Computed values

Formula; Space group; System; Functional; Remark; E_vac − EF [eV]; measured
α2-GaTi₃; -; (0001) surface plane, 20.7 Å thick layer; DFT-LDA; -; 4.4; -
silver; -; (110) surface plane, 8.5 Å thick layer; rSCAN; -; 4.3; work function 4.52 eV (single crystal, (110) face, photoelectric)
palladium; -; (110) surface plane, 9.6 Å thick layer; PBE+rVV10L; -; 5.0; work function 5.2 eV (single crystal, (110) face, photoemission)
Li3Ga2; R-3m; (0001) surface, 13.8 Å film; MS2; -; 4.4; -
rock-salt HfN; Fm-3m; (001) surface, 13.5 Å film; DFT (r2SCAN); -; 2.1; HfN (Fm-3m): work function 3.7 eV
TiNbO4; Cmmm; (010) surface, 13.7 Å film; DFT (PBE); -; 4.4; -
tetragonal CoTa₂; I4/mcm; (101) surface plane, 9.7 Å thick layer; DFT (PBE); -; 4.3; -
Si5C; P3m1; (11-20) surface, 5.4 Å film; DFT (PBE); -; 4.9; -
α-ZrSi; Pnma; (100) surface, 3.5 Å film; DFT (PBEsol); -; 3.1; -
monoclinic TiZrGe₂Si₂; C2; (100) surface plane, 8.7 Å thick layer; DFT (r2SCAN); -; 4.0; -
NbSeTe; P-3m1; sheet, 1 layer; PBE+D3(BJ); doubtful; 5.2; -
monoclinic ZrTiTe₄; P2/m; freestanding sheet, thickness of 2 layers; DFT-LDA; -; 5.2; -
L10 NiFe; P4/mmm; (110) surface, 8.7 Å film; DFT-LDA; -; 4.7; -
cubic thorium dodecaboride; Fm3̄m; (001) surface plane, 3.8 Å thick layer; r²SCAN+SOC; -; 5.0; -
FeB-type hafnium monosilicide; -; (001) surface plane, 15.6 Å thick layer; WC; -; 4.2; -
tetragonal MnCoLuSi₂; I4̄m2; (100) surface plane, 3.9 Å thick layer; DFT (PBE); -; 4.0; -
cubic CdAg₂Li; Fm3̄m; (110) surface plane, 6.9 Å thick layer; DFT (PBEsol); -; 4.0; -
rhombohedral cobalt aluminide; R3̄m; (112̄0) surface plane, 5.4 Å thick layer; DFT (PBE); -; 4.1; -
trigonal HfCu₂P₂; P3̄m1; (101̄1) surface plane, 8.6 Å thick layer; DFT (PBEsol); -; 5.3; -
monoclinic Sn₂Zn₂Ni₃; C2/m; (001) surface plane, 9.4 Å thick layer; DFT-LDA; -; 4.3; -
orthorhombic Al₃Ni₃Zr₂Hf; Amm2; (010) surface plane, 5.9 Å thick layer; DFT (PBE); -; 3.6; -
hexagonal NbTiN₂; P6̄m2; (112̄0) surface plane, 4.4 Å thick layer; DFT (PBEsol); -; 3.9; -
tetragonal Co₂LaB₂; I4/mmm; (100) surface plane, 3.6 Å thick layer; DFT (PBEsol); -; 3.5; -
Sn₂TaS₅Se; -; neutral vacant selenium site in a sheet, 36-atom supercell; DFT (r2SCAN); -; 5.6; -